8H-ZnS by GGA-PBEsol => a 3.789 angstrom, lattice parameter c 24.79 angstrom, mass density 4.200 g cm⁻³, average nearest-neighbor distance 2.321 angstrom [lab value: a = 3.82, c = 24.96 Å (8H); ZnS (wurtzite, P63mc): density 4.1 g/cm³ (synthetic)]
orthorhombic HfTiN (space group Cmmm, orthorhombic), under uniaxial strain of -1% in the [010] direction by GGA-PBEsol => a 6.964 angstrom, cell parameter along the b axis 7.416 angstrom, lattice parameter c 3.130 angstrom, mass density 9.877 g cm⁻³, average nearest-neighbor distance 2.116 angstrom, minimum first-shell coordination distance d_min of N 2.090 angstrom
rhombohedral Mn₂CoNiSb₂ (space group R3m, rhombohedral), at a pressure of 3 GPa by GGA-PBEsol => a 4.045 angstrom, lattice parameter c 19.88 angstrom, mass density 8.327 g cm⁻³, average nearest-neighbor distance 2.469 angstrom, minimum first-shell coordination distance d_min of Sb 2.464 angstrom, longest Sb bond length in the first coordination shell 2.500 angstrom
rhombohedral BiSb₃Te₆ (space group R3m, rhombohedral), under uniaxial strain of -1.2% in the [11̄00] direction by PBE+D3(BJ) => a 4.267 angstrom, lattice parameter c 60.15 angstrom, mass density 6.985 g cm⁻³, average nearest-neighbor distance 3.040 angstrom, minimum first-shell coordination distance d_min of Bi 3.052 angstrom, longest Bi bond length in the first coordination shell 3.229 angstrom